Simulation summary

TlBaAcCuO5 (P21) by r2SCAN meta-GGA -> largest site-resolved magnetic moment 0.50 μ_B, spontaneous magnetization 0.00 T, ferromagnetic stabilization energy relative to the lowest competing magnetic order -76 meV per magnetic atom